First-principles data

| Crystal | Space group | System | Theory | Isotropic ¹³C hyperfine coupling a [MHz] | Axial ¹³C hyperfine coupling b (A∥ = a + 2b) [MHz] | Net spin on the atom (in its Voronoi cell) [electrons] |
|---|---|---|---|---|---|---|
| 4H-SiC | P6_3mc, #186 | Pt incorporated on the Si sublattice, 4H polytype, charge +1, spin 1/2, on the hexagonal site of Si, about Cs symmetry, nucleus: C with 4 Si at 1.87 to 1.89 Å, 4.77 Å from the atom with the most spin, mean of 2 alike | PBEsol on HSE06 geometries | 13.1 | 1.99 | 0.020 |